We ran DFT (PBEsol) on the band of the bend of OH bonded to two Hf (the 3rd highest in wavenumber of 7 such; one mode per cell) at the reacting site after the step O-HfCl3* + H2O → O-HfCl2(OH)* + HCl (earlier: HfCl4 binds at O-H and loses Cl as HCl) on amorphous HfO2 with a surface OH density of 6.7 nm⁻² (simulation cell of 1.2 nm²) (remark: not checked against measurements; one small patch, and a learned potential made the glass; the product may have lower forms) and found that its IR band intensity per simulation cell (electric field along the surface normal) is 1.4 km/mol.
When HCHO* → CH2* + O* on Cp-precovered Ir(111) (1.9 Cp/nm²) (A = 1.61 nm²) is calculated with harmonic transition-state theory on rev-vdW-DF2 (remark: this method missed its lab check on clean surfaces' barriers; an adsorbed state may be short-lived; the layer has a lower arrangement that the search missed), the log10 kb (s⁻¹ per site, unit coverages) at 300 °C is 2.8.